rock-salt InAs (Fm-3m), Ir substituting for In, 1 in 16 by r²SCAN-L -> DOS within ~0.4 eV of E_F 0.496 states/eV per atom
RhCo3 (Pm-3m, cubic) by HISS -> DOS within ~0.4 eV of E_F 0.401 states/eV per atom, spin polarization P close to the Fermi level -43.81 %, largest local magnetic moment (spin contribution) 2.096 μB